DFT results

compound & space group & method & result \\
\hline
Ho$_2$NBrCl$_2$ & C2/m & r2SCAN+rVV10 & electron density of states mass 1.1 m_e; effective density of conduction states at 300 K 3.1e+19 per cm³; distance to the next conduction band 1.50 eV; hole mass 2.6 m_e; hole density of states mass 8.1 m_e; effective density of valence states at 300 K 5.8e+20 per cm³ \\
TlGdS$_2$ & P6$_3$/mmc & r2SCAN+rVV10 & electron density of states mass 0.92 m_e; effective density of conduction states at 300 K 2.2e+19 per cm³; distance to the next conduction band of its spin 0.19 eV; hole mass 0.42 m_e; hole density of states mass 0.45 m_e; effective density of valence states at 300 K 7.7e+18 per cm³ \\
Cm$_2$O$_2$(CN$_2$) & P$\bar{3}$m1 & r2SCAN meta-GGA & electron density of states mass 1.2 m_e; effective density of conduction states at 300 K 3.5e+19 per cm³; distance to the next conduction band of its spin 0.13 eV; hole mass 3.7 m_e; hole density of states mass 6.4 m_e; effective density of valence states at 300 K 4.1e+20 per cm³ \\
manganese chromite & Fd$\bar{3}$m & r2SCAN+U & electron density of states mass 2.1 m_e; effective density of conduction states at 300 K 7.4e+19 per cm³; distance to the next conduction band of its spin 0.00 eV; distance to the conduction bottom of the other spin 0.12 eV; hole mass 1.7 m_e; hole density of states mass 2.8 m_e \\
manganese(II) titanate & C2/m & r2SCAN+U & electron density of states mass 4.1 m_e; effective density of conduction states at 300 K 2.1e+20 per cm³; distance to the next conduction band of its spin 0.18 eV; hole mass 6.3 m_e; hole density of states mass 8.3 m_e; effective density of valence states at 300 K 6e+20 per cm³ \\
TlCeZnTe$_3$ & Cmcm & r2SCAN+rVV10 & electron density of states mass 15 m_e; effective density of conduction states at 300 K 1.5e+21 per cm³; distance to the next conduction band of its spin 0.00 eV; hole density of states mass 29 m_e; effective density of valence states at 300 K 3.9e+21 per cm³; distance to the next valence band of its spin 0.00 eV \\
Li$_6$MgBr$_2$Cl$_6$ & Fm$\bar{3}$m & r2SCAN meta-GGA & electron density of states mass 0.42 m_e; effective density of conduction states at 300 K 6.9e+18 per cm³; distance to the next conduction band 0.68 eV; hole mass 2.5 m_e; hole density of states mass 14 m_e; effective density of valence states at 300 K 1.3e+21 per cm³ \\
C$_2$H$_8$NBr & P2$_1$/m & r2SCAN+rVV10 & electron density of states mass 0.82 m_e; effective density of conduction states at 300 K 1.9e+19 per cm³; distance to the next conduction band 0.80 eV; hole mass 4.6 m_e; hole density of states mass 8.1 m_e; effective density of valence states at 300 K 5.8e+20 per cm³ \\
BaSrSiSe$_4$ & P2$_1$/m & r2SCAN+rVV10 & electron density of states mass 0.74 m_e; effective density of conduction states at 300 K 1.6e+19 per cm³; distance to the next conduction band 0.25 eV; hole mass 0.74 m_e; hole density of states mass 2.4 m_e; effective density of valence states at 300 K 9.3e+19 per cm³ \\
Cs$_3$MnBr$_7$ & P4/mbm & r2SCAN+U+rVV10 & electron density of states mass 4.3 m_e; effective density of conduction states at 300 K 2.2e+20 per cm³; distance to the next conduction band of its spin 0.00 eV; distance to the conduction bottom of the other spin 2.26 eV; hole mass 4.0 m_e; hole density of states mass 8.2 m_e \\
K2PbNpCl8 & P2/m & r2SCAN+rVV10 & electron density of states mass 6.2 m_e; effective density of conduction states at 300 K 3.8e+20 per cm³; distance to the next conduction band of its spin 0.00 eV; distance to the conduction bottom of the other spin 1.00 eV; hole mass 2.8 m_e; hole density of states mass 2.0 m_e \\
potassium dodecafluoro-closo-dodecaborate & C2/c & r2SCAN meta-GGA & electron density of states mass 0.74 m_e; effective density of conduction states at 300 K 1.6e+19 per cm³; distance to the next conduction band 0.59 eV; hole density of states mass 28 m_e; effective density of valence states at 300 K 3.7e+21 per cm³; distance to the next valence band 0.00 eV \\
CuInZrSe$_3$ & P2$_1$/m & r2SCAN meta-GGA & electron density of states mass 1.1 m_e; effective density of conduction states at 300 K 2.8e+19 per cm³; distance to the next conduction band 0.11 eV; hole mass 1.1 m_e; hole density of states mass 2.7 m_e; effective density of valence states at 300 K 1.1e+20 per cm³ \\
LiDyO$_2$ & Pnma & r2SCAN meta-GGA & electron density of states mass 1.3 m_e; effective density of conduction states at 300 K 3.8e+19 per cm³; distance to the next conduction band 0.00 eV; hole mass 3.9 m_e; hole density of states mass 8.2 m_e; effective density of valence states at 300 K 5.9e+20 per cm³ \\
CsCdPdF$_5$ & Imma & r2SCAN meta-GGA & electron density of states mass 3.5 m_e; effective density of conduction states at 300 K 1.7e+20 per cm³; distance to the next conduction band 0.22 eV; hole mass 1.4 m_e; hole density of states mass 3.5 m_e; effective density of valence states at 300 K 1.6e+20 per cm³ \\
Al(SH)S & Pm & r2SCAN+rVV10 & electron density of states mass 1.2 m_e; effective density of conduction states at 300 K 3.3e+19 per cm³; distance to the next conduction band 0.09 eV; hole mass 1.5 m_e; hole density of states mass 2.2 m_e; effective density of valence states at 300 K 8.5e+19 per cm³ \\